DFT results

crystal	case	theory	remark	result
O vacancy occupied by two H in amorphous Ga-Zn oxide with Ga:Zn = 1:2	averaged over sites	HSE06 (relaxed in HSE06) + transition-state theory with r2SCAN prefactors	a learned potential made the glass; not checked against measurements	log10 of the lowest-barrier hop's rate per second (charge 0, H moves among the metals, at 100 °C) 5.0; log10 of the lowest-barrier hop's rate per second (charge 0, H moves among the metals, at 250 °C) 7.4; log10 of the lowest-barrier hop's rate per second (charge 0, H moves among the metals, at 400 °C) 8.7
an O vacancy holding one H in amorphous In-Ga-Zn oxide (In:Ga:Zn = 2:1:2)	mean over sites	DD-PBE0 + transition-state theory with r2SCAN prefactors	a learned potential made the glass; not checked against measurements; in r2SCAN it would probably ionise first at some sites	log10 of the lowest-barrier hop's rate per second (charge +1, from H on metal to a hydroxyl, at 100 °C) -3.1; log10 of the lowest-barrier hop's rate per second (charge +1, from H on metal to a hydroxyl, at 250 °C) 1.5; log10 of the lowest-barrier hop's rate per second (charge +1, from H on metal to a hydroxyl, at 400 °C) 4.1